Formula  Space group  Theory  Result
GaVO4  Cmcm  r2SCAN+U  computed lowest direct bandgap 3.64 eV; computed band gap including spin-orbit coupling 3.59 eV
LiPS4Zn  I-4  DFT-HSE06  computed lowest direct bandgap 4.03 eV
Cu2GeTe3  Cc  DFT-HSE06  computed lowest direct bandgap 0.28 eV; computed band gap including spin-orbit coupling 0.00 eV
AsBrCd2  I-42d  DFT-HSE06  computed lowest direct bandgap 1.46 eV; computed band gap including spin-orbit coupling 1.37 eV